Computed values

When a (010)-oriented orthorhombic SrPbO3 surface (Pnma) (top layer a half layer of O, then Pb, from the bulk band edges) is calculated with HSE06 hybrid DFT, the IP is 6.1 eV.